crystal  space group  method  atomic volume [Å³ per atom]
Cu2InAlSe4  I-4  r2SCAN  23